First-principles data

CdSrSi in #194; HSE06 hybrid DFT; shear modulus (Hill average): 35.52 GPa; Young's modulus (Hill average): 84.61 GPa; elastic constant C11: 121.8 GPa; elastic constant C12: 30.53 GPa; elastic constant C13: 21.57 GPa; elastic constant C33: 53.98 GPa
PbMg2S3 in #164; PET-MAD-S 1.6 (machine-learned potential); shear modulus (Hill average): 43.07 GPa; Young's modulus (Hill average): 107.1 GPa; elastic constant C11: 118.2 GPa; elastic constant C12: 40.92 GPa; elastic constant C13: 42.78 GPa; elastic constant C33: 137.8 GPa
La3P2Te in Immm; MACE-MPA-0 (machine-learned potential); shear modulus (Hill average): 38.13 GPa; Young's modulus (Hill average): 95.48 GPa; Poisson's ratio (Hill average): 0.252; longitudinal speed of sound in a polycrystal: 4.516 km/s; transverse speed of sound in a polycrystal: 2.600 km/s; elastic Debye temperature: 277.4 K
Y2ScAu3O6 in C2/m; MACE-MPA-0 (machine-learned potential); shear modulus (Hill average): 35.67 GPa; Young's modulus (Hill average): 97.03 GPa; Poisson's ratio (Hill average): 0.360; longitudinal speed of sound in a polycrystal: 4.574 km/s; transverse speed of sound in a polycrystal: 2.140 km/s; elastic Debye temperature: 283.7 K
Ga4PAs2Sb in #82; SevenNet-0 (machine-learned potential); shear modulus (Hill average): 23.22 GPa; Young's modulus (Hill average): 61.14 GPa; elastic constant C11: 79.27 GPa; elastic constant C12: 43.04 GPa; elastic constant C13: 43.73 GPa; elastic constant C33: 80.67 GPa
CrB-type HfAl in Cmcm; PET-OMAD-S (machine-learned potential); shear modulus (Hill average): 82.46 GPa; Young's modulus (Hill average): 198.7 GPa; Poisson's ratio (Hill average): 0.205; longitudinal speed of sound in a polycrystal: 4.914 km/s; transverse speed of sound in a polycrystal: 2.994 km/s; elastic Debye temperature: 372.0 K
AuAsS2 in #6; rev-vdW-DF2; shear modulus (Hill average): 11.81 GPa; Young's modulus (Hill average): 30.49 GPa; Poisson's ratio (Hill average): 0.291
ZnIn3Ca in #107; SevenNet-0 (machine-learned potential); shear modulus (Hill average): 5.40 GPa; Young's modulus (Hill average): 15.46 GPa; elastic constant C11: 42.23 GPa; elastic constant C12: 37.70 GPa; elastic constant C13: 31.60 GPa; elastic constant C33: 54.89 GPa